Simulation summary

crystal & symmetry & case & functional & result \\
\hline
InGa$_{5}$Te$_{4}$S$_{2}$ & Cm, No. 8 & 2D form, thickness of 2 layers & HSE06+D3(BJ) & calculated smallest direct gap 2.018 eV; hole mass (harmonic mean over directions) 1.504 m_e \\
ScInAlN$_{3}$ & P2/m, No. 10 & - & DD-RSH-CAM & calculated widest gap near the Fermi level 2.526 eV; calculated gap between filled and empty levels 2.526 eV \\